{"formula": "AgBaPO4", "sg": "P-42c", "xc": "TASK", "median energy of the optical transitions [eV]": 13.23}
{"formula": "Rb2TeO2F4", "sg": "I4/m", "case": "-2.25% axial strain in the [100] direction", "xc": "DFT (PBEsol)", "median energy of the optical transitions [eV]": 11.02, "energy relative to the unstrained cell [meV/atom]": 0.717, "uniaxial stress, positive in tension [GPa]": -0.386}
{"formula": "rhombohedral TaBiBa2O6", "case": "at 6 gigapascals", "xc": "EV93", "median energy of the optical transitions [eV]": 7.106}
{"formula": "AuRhO2 (gold rhodium oxide)", "sg": "R-3m", "case": "under +3.6% shear between [1-100] and [0001]", "xc": "DFT (r2SCAN)", "median energy of the optical transitions [eV]": 3.485, "energy relative to the unstrained cell [meV/atom]": 1.570, "shear stress [GPa]": 1.095}
{"formula": "Zr2TiS5Se", "sg": "Cm", "xc": "MVS", "median energy of the optical transitions [eV]": 3.515}
{"formula": "Cs3ScF6", "sg": "Fm-3m", "xc": "hybrid DFT (HSE06)", "remark": "doubtful: two programs disagree under PBEsol", "median energy of the optical transitions [eV]": 15.00}
{"formula": "MgBa2SeO6", "sg": "Fm-3m", "case": "under biaxial strain of +2.4% in the (001) plane", "xc": "DFT (r2SCAN)", "median energy of the optical transitions [eV]": 9.783, "energy relative to the unstrained cell [meV/atom]": 7.797, "mean in-plane stress, positive in tension [GPa]": 4.208}
{"formula": "LiAgCrO4 (lithium silver chromium oxide)", "sg": "I-4", "case": "+2.4% axial strain in the [001] direction", "xc": "DFT (r2SCAN)", "median energy of the optical transitions [eV]": 4.478, "energy relative to the unstrained cell [meV/atom]": 0.644, "uniaxial stress, positive in tension [GPa]": 0.587}
{"formula": "molybdic oxide", "sg": "P-421m", "xc": "DFT (r2SCAN)", "median energy of the optical transitions [eV]": 5.039}
{"formula": "MgAl2O4 spinel", "sg": "Fd-3m", "case": "-1.5% uniaxial strain along [111]", "xc": "r2SCAN-L", "median energy of the optical transitions [eV]": 13.37}
{"formula": "KAgPtF6 (potassium silver platinum fluoride)", "sg": "P312", "case": "under biaxial strain of -1% in the (0001) plane", "xc": "DFT (r2SCAN)", "median energy of the optical transitions [eV]": 7.668, "energy relative to the unstrained cell [meV/atom]": 0.617, "mean in-plane stress, positive in tension [GPa]": -0.565}
{"formula": "Rb2TiClBr5", "sg": "I4mm", "case": "on the lattice of Rb2ZrClBr5", "xc": "DFT (r2SCAN)", "median energy of the optical transitions [eV]": 6.147}
{"formula": "Li8WSe3O16", "sg": "P2", "xc": "DFT (r2SCAN)", "median energy of the optical transitions [eV]": 9.679}
{"formula": "Mg2AsN3", "sg": "Cmc21", "case": "under +3.38% shear between [100] and [001]", "xc": "HLE17", "median energy of the optical transitions [eV]": 8.582}
{"formula": "2H-tungsten(IV) selenide", "case": "under +3.38% shear between [1-100] and [11-20]", "xc": "HSE06+BSE", "median energy of the optical transitions [eV]": 3.915}
{"formula": "copper(I) dicyanamide", "sg": "Cmcm", "xc": "HSE06+BSE", "median energy of the optical transitions [eV]": 5.247}
{"formula": "CdZnCaSO6", "sg": "R3", "xc": "hybrid DFT (HSE06)", "median energy of the optical transitions [eV]": 12.25}
{"formula": "Sr2HfTiO6 (strontium hafnium titanium oxide)", "sg": "P4/mmm", "case": "at 2.5 gigapascals", "xc": "DFT (PBEsol)", "median energy of the optical transitions [eV]": 7.174}
{"formula": "NaHO", "sg": "P4/nmm", "xc": "rev-vdW-DF2", "median energy of the optical transitions [eV]": 10.11}
{"formula": "strontium monoaluminate", "sg": "P21", "case": "under biaxial strain of -0.5% in the (010) plane", "xc": "TM", "median energy of the optical transitions [eV]": 10.65}
{"formula": "Ga2Al3P5 (gallium aluminum phosphide)", "sg": "Cm", "case": "+0.75% axial strain in the [100] direction", "xc": "DFT (r2SCAN)", "median energy of the optical transitions [eV]": 5.096, "energy relative to the unstrained cell [meV/atom]": 0.537, "uniaxial stress, positive in tension [GPa]": 1.180}
{"formula": "Rb3ReO4 (rubidium rhenium oxide)", "sg": "Imm2", "case": "+1.2% axial strain in the [001] direction", "xc": "DFT (r2SCAN)", "median energy of the optical transitions [eV]": 7.231, "energy relative to the unstrained cell [meV/atom]": 0.178, "uniaxial stress, positive in tension [GPa]": 0.347}
{"formula": "Ba2ZnF6 (barium zinc fluoride)", "sg": "I4/mmm", "xc": "DFT (r2SCAN)", "median energy of the optical transitions [eV]": 13.98}
{"formula": "bismuth(III) chloride", "sg": "Pmmn", "xc": "HSE06+BSE", "median energy of the optical transitions [eV]": 5.948}
{"formula": "Na4AlGaF10 (sodium aluminum gallium fluoride)", "sg": "C2/m", "xc": "DFT (PBEsol)", "median energy of the optical transitions [eV]": 14.46}
{"formula": "SbSeBr", "sg": "P3m1", "xc": "DFT (LDA)", "median energy of the optical transitions [eV]": 3.391}
{"formula": "Pb4GeS5", "sg": "I4", "xc": "DFT (r2SCAN)", "median energy of the optical transitions [eV]": 3.253}
{"formula": "Mg2LaTaO6 (magnesium lanthanum tantalum oxide)", "sg": "R-3", "case": "at 10 gigapascals", "xc": "DFT (r2SCAN)", "median energy of the optical transitions [eV]": 9.259}
{"formula": "Cu2PbSiTe4", "sg": "I222", "case": "using the BaCu2SiTe4 cell parameters", "xc": "DFT (r2SCAN)", "median energy of the optical transitions [eV]": 2.914}
{"formula": "Fr4AuBr3 (francium gold bromide)", "sg": "Cmmm", "xc": "TASK", "median energy of the optical transitions [eV]": 11.45}
{"formula": "strontium metatantalate", "sg": "P4/mmm", "case": "+2% biaxial strain in (001), no Poisson relaxation", "xc": "DFT (PBEsol)", "median energy of the optical transitions [eV]": 5.904, "energy relative to the unstrained cell [meV/atom]": 15.90, "mean in-plane stress, positive in tension [GPa]": 9.229}
{"formula": "Cu2PbBaSe2F2", "sg": "P4mm", "xc": "DFT (r2SCAN)", "median energy of the optical transitions [eV]": 4.904}